Calculated properties

Cr2Ga2SeS5 (Cm), no spin by LDA+U (remark: doubtful: it includes the strain energy of another functional's geometry) -> energy relative to the ferromagnetic start 2197 meV per Cr atom
RaCrS2 (P4/nmm), spins alternating (100) planes by HSE03 (remark: doubtful: it includes the strain energy of another functional's geometry) -> energy relative to the ferromagnetic start -14.67 meV per Cr atom